According to r2SCAN meta-GGA, SrMgBe$_2$F$_8$ [C2/m] has a calculated min. direct gap of 7.78 eV. At the r2SCAN meta-GGA level, Na$_3$Pt$_9$B$_5$ [Cmcm] shows an E$_f$ of -0.48 eV per atom. According to r2SCAN meta-GGA, Hf$_3$PdAl$_3$Ge$_2$ [P-62m] has an E$_f$ of -0.61 eV per atom. According to r2SCAN shifted to the HSE06 gap, Rb$_3$H$_2$(BH$_4$) [Cmc2$_1$] has a refractive index n along [100] at λ = 589 nm of 1.58, a n (E ∥ b, λ = 589 nm) of 1.59 and a real part of the refractive index for E ∥ c at 589 nm of 1.59. According to r2SCAN meta-GGA, NaUVO$_6$ [P2$_1$/c] has a r²SCAN bandgap excluding SOC of 2.35 eV. At the r2SCAN meta-GGA level, Li$_2$NiPdH$_6$ [Fm-3m] shows an average partial charge on lithium by Bader partitioning of 0.91 e, an average partial charge on nickel by Bader partitioning of 0.20 e, an average partial charge on palladium by Bader partitioning of -0.08 e and an average partial charge on hydrogen by Bader partitioning of -0.32 e. At the r2SCAN meta-GGA level, BaAuAl$_2$ [R3m] shows a λ$_{dip}$ (reflectance) of 410 nm and a dip reflectivity R$_{dip}$ of 36 %. At the r2SCAN meta-GGA level, Zr$_2$Ru$_5$SiB$_2$ [P4/mbm] shows a mean imaginary part of the interband dielectric function from 800 to 2500 nm of 20.